Simulation summary

Calculations on BaHfGe2Cl (space group Cc) (-2.4% uniaxial strain along [100]) with DFT (r2SCAN) yield a unit-cell edge length a of 16.01 angstrom, a b lattice parameter of 5.421 angstrom, a lattice parameter c of 6.177 angstrom, a density of 6.301 g/cm³, an average nearest-neighbor distance of 2.700 angstrom and a shortest bond length from Cl to its first coordination sphere of 2.608 angstrom.